DFT results

Bi34 Br37 Ir3 in P1
functional: r2SCAN+rVV10
NN Bi–Ir separation: 2.67 Å
NN Bi–Br separation: 2.88 Å
Bi–Bi nearest-neighbor distance: 2.96 Å